{"formula": "reaction Ir(acac)3* → Ir(CH3C(O)CHC(CH2)O)(acac)2* + H* on Si-terminated IrSi(011) (axes b < a < c)", "case": "acac: acetylacetonate", "xc": "RPBE//rev-vdW-DF2", "remark": "this method puts whole depositions too far uphill", "reaction energy relative to isolated adsorbed species, without coadsorbate interactions [eV]": -0.03}
{"formula": "gas-phase dissociative electron attachment e⁻ + RuCpH(CO)2 → RuH(CO)2 + Cp⁻", "xc": "ωB97M-V//ωB97X-D3(BJ)", "remark": "not checked against measurements", "thermodynamic threshold (T = 0 K) [eV]": 2.74}
{"formula": "gaseous ScCl2Br⁺", "case": "doublet, cation of: bromodichloroscandium", "xc": "ωB97X-D3(BJ)", "E_ZPE [eV]": 0.092}
{"formula": "isolated K atom on free-standing monolayer 1H-MoS2 containing a tilt grain boundary of misorientation angle 21.8° made of 5- and 7-membered rings with Mo-Mo homoelemental bonds", "case": "where it lands", "xc": "r2SCAN+rVV10", "remark": "this method missed its lab check", "normal distance to the central plane of the 2D layer [Å]": 3.54}
{"formula": "clean Si-Co-Si trilayer-terminated CoSi2(111)", "case": "surface Co atom (bonded to 7 Si, and to Ge of the adsorbate; 0.4 Å below the adsorbate-free surface's top heavy atom) beside reacted GeCl4 (split into Cl3Ge (on Co and Si) and Cl (on Co and Si)), coverage 0.91 per nm²", "xc": "r2SCAN+rVV10", "remark": "other products may be lower", "minimum Co–Si bond length [Å]": 2.26, "longest Co–Si bond [Å]": 2.50, "cobalt–germanium bond distance to the adsorbate [Å]": 2.24}
{"formula": "(Al, Ta)-codoped t-ZrO2 (P42/nmc) with dopants on 6.25% and 6.25% of cation sites, respectively", "case": "stress-free, one quasi-random Zr28Al2Ta2O64 cell", "xc": "r2SCAN+rVV10", "remark": "this method missed its lab check", "relative energy with respect to the ferroelectric Pca2_1 phase [meV per formula unit]": -0.9}
{"formula": "3-layer stack of WSi2N4 in AbBcBbA CaAbAaC AcCbCcA stacking", "case": "sites lettered from the bottom, anions in capitals", "xc": "optB86b-vdW", "remark": "not checked against measurements", "change in average atomic-site electrostatic potential from layer 1 to layer 2 (numbered from the bottom up) [mV]": -132.4, "change in average atomic-site electrostatic potential from layer 2 to layer 3 (numbered from the bottom up) [mV]": -3.9}
{"formula": "clean GaN(0001) with N adatoms, strained by +1.5% in its plane", "case": "reaction 2 N (adatoms) → N2(g) (desorption of a group V dimer) at two adatoms in neighbouring hollows (bare N and bare N), not counting the cost of moving one adatom there from the 2×2 pattern, 1.08 nm² cell", "xc": "RPBE//r2SCAN+rVV10", "remark": "not checked against measurements", "reaction energy ΔEr to the isolated products [eV]": -0.86}
{"formula": "native oxide of tungsten, modeled as amorphous WO3 with 4.1 OH per nm²", "case": "reaction C2H3O2* + H* → AcOH at a full inhibitor layer of acetic acid (bound by AcOH + OH* → C2H3O2* + H2O; 3.4 per nm²), 1.46 nm² cell", "xc": "rev-vdW-DF2//r2SCAN+rVV10", "remark": "r2SCAN+rVV10 missed its lab check on layers' densities and losses; a higher saddle may lie on the way; one patch of a glass that a learned potential made", "activation energy Ea [eV]": 0.76}
{"formula": "N2H4 adsorbed on TiN(111), with a full layer of O in the places of the next N", "case": "coverage 1.08 per nm², intact", "xc": "r2SCAN+rVV10", "remark": "not checked against measurements; an idealized termination", "electronic adsorption energy ΔE_ads, exothermic negative [eV]": -0.99}
{"formula": "the reaction cyclo[C(CHCH3)CHCHCHCHCH]* → cyclo[C(CHCH2)CHCHCHCHCH]* + H* on Mo(111)", "xc": "rev-vdW-DF2", "remark": "not checked against measurements", "reaction energy relative to isolated adsorbed species, without coadsorbate interactions [eV]": -0.31}
{"formula": "Gd-doped wurtzite AlN with Gd on 16.7% of cation sites", "case": "(0001) film at +2% biaxial strain, one quasi-random Al40Gd8N48 cell, lowest unconstrained path found for polarization reversal in 48 formula units", "xc": "DFT-PBEsol", "remark": "not checked against measurements", "activation barrier for ferroelectric switching [meV per formula unit]": 56.9}
{"formula": "otherwise H-covered Si(001)-2×1, with one As atom in the nearest like top site that isn't bonded to the site", "case": "reaction SiHCl3(g) → SiHCl2* + Cl* (dissociative adsorption) at the two atoms of one dimer (bare Si and bare Si), no H on As, 2.36 nm² cell", "xc": "transition-state theory on HSE06-D3(BJ)//r2SCAN+rVV10", "remark": "r2SCAN+rVV10 missed its lab check on barriers", "lg(k/s⁻¹), adsorbed state → TS, at 800 °C": 11.1, "lg(k/s⁻¹), adsorbed state → TS, at 1000 °C": 11.2}
{"formula": "InGaZnO4", "sg": "P2/m", "case": "interstitial Ga, with its cations ordered, net spin 1 μB at charge +2 and 0 μB at charge +1, in a metastable form at charge +2", "xc": "r2SCAN + one-dimensional multiphonon theory with HSE06 coupling", "remark": "one charge is never the lowest (negative U); the same atoms are lower as another defect; from an extrapolated curve; near or past the s-wave limit, so it only shows fast capture; such values missed their lab check badly, and real capture can be far faster", "electron capture cross section by direct multiphonon emission at 300 K for the defect in charge state +2 [cm²]": 9.9e-13}
{"formula": "adsorbed cyclic CH2CH2CH2CH2CH2 on the Al3Sc(111) surface exposing both Al and Sc", "xc": "r2SCAN+rVV10//rev-vdW-DF2", "remark": "the same calculation in rev-vdW-DF2 missed its lab check on binding energies", "free energy of adsorption with harmonic vibrational contributions at 200 °C and 10 Pa [eV]": 0.71, "free energy of adsorption with harmonic vibrational contributions at 300 °C and 10 Pa [eV]": 0.95, "free energy of adsorption with harmonic vibrational contributions at 400 °C and 10 Pa [eV]": 1.18}
{"formula": "the gas-phase dissociative ionization e⁻ + HfCl(OEt) → Hf(OEt) + Cl⁺ + 2 e⁻", "xc": "r2SCAN-D4//ωB97X-D3(BJ)", "remark": "not checked against measurements; the spin-orbit correction may lower a closed shell slightly too much", "thermodynamic threshold (T = 0 K) [eV]": 18.31}